AuN2Ti3 [P63/mmc], neutral Au vacancy (VAu), 48-site supercell, all Δμ = 0 relative to the elemental phases; DFT-PBEsol; formation enthalpy 2.1 eV